Calculated properties

compound  symmetry  functional  result
AlRuLa2  P6_3cm  r²SCAN  interband ε2 (0.5 eV) 55; interband ε2 (0.75 eV) 47; interband ε2 (1 eV) 34; interband ε2 (1.25 eV) 26; interband ε2 (1.5 eV) 23; interband ε2 (2 eV) 22
La2CaSrTe4  P2/m  r²SCAN+rVV10  interband ε2 (0.5 eV) 1.6; interband ε2 (0.75 eV) 6.7; interband ε2 (1 eV) 1.8; interband ε2 (1.25 eV) 1.5; interband ε2 (1.5 eV) 2.7; interband ε2 (2 eV) 1.9
RuMg6Te2  P-62m  r²SCAN  interband ε2 (3 eV) 17; interband ε2 (5 eV) 10
Ni2BaAs4  I4/mmm  r²SCAN  interband ε2 (0.5 eV) 33; interband ε2 (0.75 eV) 22; interband ε2 (1 eV) 14; interband ε2 (1.25 eV) 16; interband ε2 (1.5 eV) 28; interband ε2 (2 eV) 15
RhCaP  I4_1md  r²SCAN  interband ε2 (0.5 eV) 53; interband ε2 (0.75 eV) 27; interband ε2 (1 eV) 23; interband ε2 (1.25 eV) 27; interband ε2 (1.5 eV) 24; interband ε2 (2 eV) 15
Ga2Au5YCa  P4/mmm  r²SCAN  interband ε2 (0.5 eV) 114; interband ε2 (0.75 eV) 56; interband ε2 (1 eV) 30; interband ε2 (1.25 eV) 21; interband ε2 (1.5 eV) 20; interband ε2 (2 eV) 18
LaCa  P-3m1  r²SCAN  interband ε2 (3 eV) 6.5; interband ε2 (5 eV) 2.6
GaPtFe2  P4/mmm  r²SCAN  interband ε2 (0.5 eV) 35; interband ε2 (0.75 eV) 49; interband ε2 (1 eV) 45; interband ε2 (1.25 eV) 33; interband ε2 (1.5 eV) 27; interband ε2 (2 eV) 19
GaNb3Si  Cmmm  r²SCAN  interband ε2 (0.5 eV) 64; interband ε2 (0.75 eV) 45; interband ε2 (1 eV) 36; interband ε2 (1.25 eV) 30; interband ε2 (1.5 eV) 25; interband ε2 (2 eV) 21
Sc5Ru4Ge  P4/mmm  r²SCAN  interband ε2 (0.5 eV) 51; interband ε2 (0.75 eV) 15; interband ε2 (1 eV) 12; interband ε2 (1.25 eV) 32; interband ε2 (1.5 eV) 16; interband ε2 (2 eV) 14
Y4RhSn8  Pmm2  r²SCAN  interband ε2 (3 eV) 15; interband ε2 (5 eV) 7.9
InZn5  P4/mmm  r²SCAN  interband ε2 (3 eV) 6.7; interband ε2 (5 eV) 1.0
Sc5SiS4  I4/m  r²SCAN  interband ε2 (3 eV) 6.9; interband ε2 (5 eV) 5.3
ZnMg4Sr  Pmma  r²SCAN  interband ε2 (0.5 eV) 52; interband ε2 (0.75 eV) 36; interband ε2 (1 eV) 39; interband ε2 (1.25 eV) 42; interband ε2 (1.5 eV) 38; interband ε2 (2 eV) 20
AgBa4  Pm-3m  r²SCAN  interband ε2 (0.5 eV) 52; interband ε2 (0.75 eV) 25; interband ε2 (1 eV) 27; interband ε2 (1.25 eV) 21; interband ε2 (1.5 eV) 16; interband ε2 (2 eV) 5.1
LaCa5S6  C2/m  r²SCAN  interband ε2 (0.5 eV) 0.10; interband ε2 (0.75 eV) 0.03; interband ε2 (1 eV) 0.02; interband ε2 (1.25 eV) 0.06; interband ε2 (1.5 eV) 0.40; interband ε2 (2 eV) 0.20
PtNiSr2  Amm2  r²SCAN  interband ε2 (0.5 eV) 34; interband ε2 (0.75 eV) 22; interband ε2 (1 eV) 18; interband ε2 (1.25 eV) 17; interband ε2 (1.5 eV) 14; interband ε2 (2 eV) 12
Ga2PtPdCa  P4/nmm  r²SCAN  interband ε2 (0.5 eV) 107; interband ε2 (0.75 eV) 71; interband ε2 (1 eV) 41; interband ε2 (1.25 eV) 29; interband ε2 (1.5 eV) 23; interband ε2 (2 eV) 13
Y6AsTe3Se2  C2/m  r²SCAN+rVV10  interband ε2 (3 eV) 3.5; interband ε2 (5 eV) 8.5
Ga4AgPd  Fddd  r²SCAN  interband ε2 (3 eV) 13; interband ε2 (5 eV) 4.8
Hf4AgZn  P4/mmm  r²SCAN  interband ε2 (3 eV) 20; interband ε2 (5 eV) 7.4
PtBaGe3  I4mm  r²SCAN  interband ε2 (3 eV) 16; interband ε2 (5 eV) 7.9
Bi8Ni3Ca4  P-4m2  r²SCAN+rVV10  interband ε2 (0.5 eV) 80; interband ε2 (0.75 eV) 45; interband ε2 (1 eV) 24; interband ε2 (1.25 eV) 17; interband ε2 (1.5 eV) 11; interband ε2 (2 eV) 7.3
Sn3Ti5S  P6_3/mcm  r²SCAN  interband ε2 (3 eV) 13; interband ε2 (5 eV) 12